transition-state theory on rev-vdW-DF2//r2SCAN+rVV10 predicts that the reaction Ru(tmm)(CO)3 → Ru(tmm)(CO)2* + CO* (Ru(tmm)(CO)3 = tricarbonyl(trimethylenemethane)ruthenium) at a full inhibitor layer of trichloro(propyl)silane (bound by Si(nPr)Cl3 → SiC3H7Cl2* + Cl*; 2.0 per nm²) on clean (111) facet of Cu (surface cell area 1.48 nm², p = 10 Pa) (remark: not checked against measurements; a spectator ligand has slipped on or left its metal; the inhibitors move aside, over an unknown barrier; with estimated vibrations) has a Arrhenius activation energy of the reaction from the adsorbed state (250 °C) of 2.05 eV, a log10 of the rate constant of the reaction from the adsorbed state in s⁻¹ (250 °C) of -6.7, a log10 of the reverse rate constant in s⁻¹ (250 °C) of 12.7 and a log10 of the forward rate per site in s⁻¹, ignoring the reverse reaction (250 °C) of -16.7.
optB88-vdW//rev-vdW-DF2 predicts that ZnCl₂* → ZnCl* + Cl* on Rh(111) already carrying 11.9 × 10¹⁴ Zn adatoms/cm² (1.01 nm² of surface per periodic cell) (remark: the same calculation in rev-vdW-DF2 missed its lab check on clean surfaces' barriers; the surface itself rearranges; the layer rearranges into a higher form than its reference, and a lower one may exist) has a reverse activation barrier from the separately adsorbed products of 0.17 eV.
harmonic transition-state theory on rev-vdW-DF2 gives the reaction Al(Me-amd)(CH3)2* → Al(CH3)2* + Me-amd* on Ni(111) (Me-amd: N,N'-dimethylacetamidinate) (remark: this method missed its lab check on barriers) a log10 of the forward rate constant in s⁻¹ (200 °C) of 9.5, a log10 of the forward rate constant in s⁻¹ (300 °C) of 10.2, a log10 of the forward rate constant in s⁻¹ (400 °C) of 10.6, a log10 of the backward rate constant in s⁻¹ (300 °C, per site at unit coverages) of 10.3 and a log10 of the reaction probability per collision from the gas (300 °C) of 0.0.
transition-state theory on HSE06-D3(BJ) on r2SCAN+rVV10 geometries gives one Cl2 molecule on free-standing pristine hexagonal bilayer SiO2 (remark: not checked against measurements; rough, by a factor of ten or more; no tunnelling) a log10 of the rate of crossing the barrier through the sheet in s⁻¹ (per opening, from the gas at 1 bar, 25 °C) of -25.2 and a log10 of the rate of crossing the barrier through the sheet in s⁻¹ (per opening, from the gas at 1 bar, 400 °C) of -9.1.
harmonic transition-state theory on RPBE//rev-vdW-DF2 predicts that the reaction cyclo[C(CH3)CH2CH2CHCH]* → MeCpH* + H* on Ir(211) (MeCpH: 1-methylcyclopentadiene) has a log10 of the forward rate constant in s⁻¹ (200 °C) of 9.9, a log10 of the forward rate constant in s⁻¹ (300 °C) of 10.4, a log10 of the forward rate constant in s⁻¹ (400 °C) of 10.7 and a log10 of the backward rate constant in s⁻¹ (300 °C, per site at unit coverages) of 4.7.
rev-vdW-DF2 predicts that the reaction Al(N(CH3)2)(Me-amd)* → Al(N(CH3)2)* + Me-amd* on Al/Ir-terminated IrAl(110) (Me-amd: N,N'-dimethylacetamidinate) (remark: DFT didn't follow the whole path) has a Al-N distance in the transition state (breaking bond) of 2.92 Å, a magnitude of the transition state's imaginary frequency (rigid slab) of 47 cm-1, a net Bader charge on the adsorbate in the transition state of 0.39 e and a zero-point correction to the forward barrier of -0.03 eV.
RPBE//rev-vdW-DF2 gives AlBr₃(a) → AlBr₂(a) + Br(a) on the Mo(111) facet an activation barrier from the adsorbed reactant of 0.14 eV and an energy of the transition state relative to the gas-phase reactant of -2.92 eV.
optB88-vdW//rev-vdW-DF2 gives CoCp(CO) adsorbed on Al/Co-terminated CoAl(110) (remark: the same calculation in rev-vdW-DF2 missed its lab check) a formation energy (against Co(s), CH4(g), H2O(g) and H2(g)) of 5.62 eV.